Simulation summary

[r2SCAN] a regular O atom (as a self-trapping site) near the interface of amorphous Al2O3 on amorphous InGaZn4O7, 3.0 Å into the amorphous Al2O3 from interface 1, at a site bonded to 2 Al, Fermi level at the VBM of amorphous InGaZn4O7 (remark: one site in one model; not checked against measurements): formation energy for charge 0 with the neutral as-built site as zero = 0.00 eV
[binary-encounter-Bethe (BEB) theory on G0W0 levels//ωB97X-D3(BJ)] gaseous NbF2, name: niobium difluoride (remark: not checked against measurements): ⟨σ_ion v⟩ for Maxwellian electrons at kT_e = 2 eV = 4.1e-16 m³/s, ⟨σ_ion v⟩ for Maxwellian electrons at kT_e = 3 eV = 2.4e-15 m³/s, ⟨σ_ion v⟩ for Maxwellian electrons at kT_e = 5 eV = 1.2e-14 m³/s, ⟨σ_ion v⟩ for Maxwellian electrons at kT_e = 10 eV = 5.5e-14 m³/s